DFT results

SnGeSe2 (Cm) by r²SCAN -> calculated widest gap near the Fermi level 0.297 eV, calculated gap between filled and empty levels 0.297 eV
TaFeIrAl (I-4m2), Sn substituting for Al, 1 in 8 by r²SCAN -> density of states within about 0.4 eV of the Fermi level 0.368 states/eV per atom, net spin moment of the cell 0.000 μB, largest spin moment on one atom 2.035 μB
Hf3Au2CuAl3 (P-62m), (10-10) facet, film thickness 11.6 Å by DFT-LDA -> work function 3.8 eV
FeCo3Ga2 (P-3m1) by PBEsol+DMFT -> largest lasting moment of a d shell in the paramagnet 2.558 μB, largest instantaneous moment of a d shell 2.765 μB
MnPt2Ni4 (P-1) by HSE (remark: doubtful: the run may have ended in a false, metastable or unconverged electronic or spin state) -> density of states within about 0.4 eV of the Fermi level 0.340 states/eV per atom, spin polarisation near the Fermi level -27.71 %, largest spin moment on one atom 4.145 μB
ZrPt2S2Se4 (Cm), sheet, 2 layers by DFT-LDA (remark: doubtful) -> electron affinity 5.1 eV
Ca3Pd7Ag2 (C2/m), neutral vacant Pd site (6-fold site), cell size N_atoms = 36 by HSE -> density of states within about 0.4 eV of the Fermi level 0.273 states/eV per atom
chalcopyrite copper gallium telluride, substitutional Pd on the Ga site, 1 out of 10 by r²SCAN+rVV10 (remark: doubtful: it includes the strain energy of another functional's geometry) -> substitution energy 1.2 eV